First-principles data

In$_3$Ga$_2$AlAs$_6$ (space group P2), Pb replacing In (Pb$_\text{In}$) (site 2 of 2), site fraction 1/6 | PET-OMAD-S (machine-learned potential) | energy of substitution 1.09 eV
ScCrO$_4$ (space group I4$_1$/amd) | PBEsol+SOC | net magnetization 0.16 μ_B/atom
ScPdNiGa (space group F$\bar{4}$3m), Ta replacing Sc (Ta$_\text{Sc}$), site fraction 1/8 | WC | DOS within ~0.4 eV of E$_F$ 0.598 states/eV per atom
Hf$_2$GaN (space group R3m) | vdW-DF3-opt1 | computed band gap 0.00 eV
Au$_3$Ge$_2$ (space group P$\bar{1}$), (010) surface plane, 10.5 Å thin film | DFT (PBEsol) | work function 4.62 eV
CeLuGa2O6 (space group R32) | SevenNet-l3i5 (machine-learned potential) | formation energy -2.59 eV/atom
Ba$_2$CuWO$_6$ (space group I4/mmm), N replacing O (N$_\text{O}$) (5-fold site), site fraction 1/24 | r²SCAN+rVV10 | energy of substitution 4.94 eV
indium monoxide (space group I4/mmm), Pb replacing In (Pb$_\text{In}$), doped with 10% lead | Hartree-Fock | total spin moment m$_s$ of the cell 1 μ_B | maximum atom-resolved spin moment 0.157 μ_B
ZrTi3V2Si6 (space group Pm), neutral Zr-on-Ti antisite (next to 8 Si, 2 Ti and 2 Zr), 24-atom cell | DFT (PBEsol) | DOS within ~0.4 eV of E$_F$ 0.627 states/eV per atom
Zr6CoSn2 (space group P-62m), Hf substituting for Zr (13-fold site), 1 in 18 | DFT-LDA (remark: doubtful: it includes the strain energy of another functional's geometry) | energy of substitution 0.21 eV
PtGaAl$_4$ (space group I4$_1$/amd), (110) surface plane, 6.3 Å thin film | HSE06 hybrid DFT (remark: doubtful: it includes the strain energy of another functional's geometry) | surface formation energy 1.32 J/m^2
kesterite-type copper zinc germanium sulfide, Cr replacing Ge (Cr$_\text{Ge}$), site fraction 1/4 | DFT (PBEsol) | energy of substitution 0.00 eV